Calculated properties

Rh2AgSe4 [I41/amd], I substituting for Se, 1 in 16 | r2SCAN | lattice constant a 7.524 Å | lattice constant c 10.66 Å | mean distance from the doped site to its 4 nearest neighbours 2.730 Å | change in volume per atom 1.911 %
Sr4Au4BiSb [P4/m] | PET-MAD-S 1.6 (machine-learned potential) | energy of formation -0.84 eV/atom
B3Si [Imma] | MACE-MPA-0 (machine-learned potential) | energy of formation -0.07 eV/atom
ZrVO4 [P2/c] | PBEsol | density of states within about 0.4 eV of the Fermi level 0.342 states/eV per atom | spin polarisation near the Fermi level 95.03 % | largest spin moment on one atom 0.792 μB
tetragonal Sc₄SiSe₃ [I4/mmm] | r2SCAN | energy of formation -1.64 eV/atom
Pd6AgAlGa [Fmm2] | r2SCAN | density 10.46 g/cm³ | mean distance to the nearest neighbour 2.604 Å | lattice constant a 4.204 Å | lattice constant b 10.14 Å | lattice constant c 12.55 Å | mean distance from Al to its 12 nearest neighbours 2.736 Å
BaMgGaSn2 [I-4m2], (100) surface, 9.4 Å film | PBEsol | density of states within about 0.2 eV of the Fermi level 0.465 states/eV per atom
tetragonal potassium hexachloroniobate(IV) [P4/mnc], V_Cl× (1-fold site), 36-atom simulation cell | HSE06 | density of states within about 0.4 eV of the Fermi level 0.344 states/eV per atom
triclinic Sn₂Ge₂Si₃ [P1], Sb_Si (site 5 of 6), site fraction 1/12 | HSE06 | calculated widest gap near the Fermi level 0.515 eV | calculated gap between filled and empty levels 0.000 eV
hexagonal MgYRh [P6̄2m], (101̄0)-oriented surface, 6.3 Å slab | r2SCAN | surface energy 1.27 J/m2
triclinic ordered In₀.₅Al₀.₅Se [P1̄], (010)-oriented surface, 15.1 Å slab | r2SCAN | ionization energy 5.24 eV
hexagonal ScRhAs [P6̄2m], (101̄0)-oriented surface, 22.7 Å slab | MS0 | density of states within about 0.2 eV of the Fermi level 0.637 states/eV per atom
triclinic Pb₅SnSSe₅ [P1], S_Se× (site 3 of 5), 36-site supercell, all Δμ = 0 relative to the elemental phases | TM (remark: doubtful: it includes the strain energy of another functional's geometry) | defect formation energy -0.01 eV
orthorhombic Si₅C₇ [Pmm2], V_Si× (site 2 of 5), 48-atom supercell, Si-rich conditions | r2SCAN | defect formation energy -1.01 eV
rhombohedral CaNbO₃ [R3c], Ag_Ca, site fraction 1/6 | r2SCAN (remark: doubtful) | lattice constant c 13.65 Å
rhombohedral magnesium cyanamide [R3̄m], Na_Mg, site fraction 1/16 | HSE06 (remark: doubtful: the moment doesn't fit the electron count, so bands are partly filled on this k-mesh) | calculated widest gap near the Fermi level 4.953 eV | calculated gap between filled and empty levels 0.000 eV | net spin moment of the cell 0.518 μB | largest spin moment on one atom 0.021 μB
tetragonal ZnCd₂HgTe₄ [P4̄2m] | vdW-DF-C09 | mean electron mass 0.03 m_e
Sr2CaI6 [C2/m] | TASK (remark: doubtful) | mean electron mass 0.81 m_e
Nb5Se2 [I4/mmm], sheet, 2 layers | r2SCAN+D3(BJ) | cleavage energy 0.73 J/m2
Pd6Al5 [Immm] | r2SCAN | volume 14.8 Å³/atom
Zr₄SnSe₁₀, sheet | HSE06 | electron affinity 5.24 eV
tetragonal UAuSb₂ [P4/nmm], V_U×, 32-site supercell, all Δμ = 0 relative to the elemental phases | PBEsol | defect formation energy 1.10 eV
cubic Nb₃Al₂C [P4₁32] | r2SCAN | volume 14.9 Å³/atom
monoclinic K₄SnPbSe₂Te₂ [Pm] | PBEsol | calculated band gap 0.94 eV